Computed values

## monoclinic UPb2S4Br in C2/m
r2SCAN+rVV10 results
maximum spin moment within an atomic sphere: 1.20 μ_B

## tetragonal PtFe2Cr in I-4m2
r²SCAN results
computed energy gap: 0.00 eV